First-principles data

r2SCAN gives rhombohedral Ir3Sn4 (space group R-3m) a n(Ir 5d) per atom summed over filled states of 8.2, a centroid of the occupied Ir 5d PDOS (EF = 0) of -2.64 eV, a n(Sn 5s) per atom summed over filled states of 1.4, a centroid of the occupied Sn 5s PDOS (EF = 0) of -7.74 eV, a n(Sn 5p) per atom summed over filled states of 2.5 and a centroid of the occupied Sn 5p PDOS (EF = 0) of -3.72 eV.
r2SCAN gives monoclinic Cs3BiF6 (space group P2_1/c) a n(Cs 5p) per atom summed over filled states of 5.9, a centroid of the occupied Cs 5p PDOS (E_VBM = 0) of -6.33 eV, a n(Bi 6s) per atom summed over filled states of 1.9, a centroid of the occupied Bi 6s PDOS (E_VBM = 0) of -7.15 eV, a n(Bi 6p) per atom summed over filled states of 1.0 and a centroid of the occupied Bi 6p PDOS (E_VBM = 0) of -3.70 eV.
r2SCAN gives tetragonal Pd7SnP2 (space group I4/mmm) a n(Pd 4d) per atom summed over filled states of 9.2, a centroid of the occupied Pd 4d PDOS (EF = 0) of -3.56 eV, a n(Sn 5s) per atom summed over filled states of 1.4, a centroid of the occupied Sn 5s PDOS (EF = 0) of -8.09 eV, a n(Sn 5p) per atom summed over filled states of 2.6 and a centroid of the occupied Sn 5p PDOS (EF = 0) of -4.22 eV.
r²SCAN+U gives NiGaCrO4 (space group P4122) a n(Ni 3d) per atom summed over filled states of 8.2, a centroid of the occupied Ni 3d PDOS (E_VBM = 0) of -2.62 eV, a n(Ga 4s) per atom summed over filled states of 0.5, a centroid of the occupied Ga 4s PDOS (E_VBM = 0) of -6.53 eV, a n(Ga 4p) per atom summed over filled states of 0.8 and a centroid of the occupied Ga 4p PDOS (E_VBM = 0) of -4.58 eV.